compound  space group  functional  result
GaKO2  Pbca  DFT-r2SCAN  O 2p PDOS per atom integrated over occupied states 5.1; mean energy of the filled oxygen 2p states measured from the valence band edge -1.27 eV
AcBiNa2F8  Pmmm  r2SCAN shifted to the HSE06 gap with spin–orbit coupling  refractive index n (λ → ∞) 1.59; ε_∞ 2.51; refractive index at a wavelength of 589 nm 1.60; long-wavelength birefringence 0.023; optical anisotropy Δn (589 nm) 0.025; ν_d 44